HSE06 predicts that the point defect Ta$_{\mathrm{Nb}}$ in Sr$_{2}$NbN$_{3}$ (No. 15) (1 in 4) has a substitution energy of -0.33 eV.